DFT results

potassium tetrafluorozincate [I4/mmm, no. 139] was studied in DD-r²SCANH with spin-orbit coupling, where its calculated band gap equals 10.68 eV. MnO5V2 [Cmcm, no. 63] was studied in r²SCANh, where its calculated band gap equals 2.83 eV.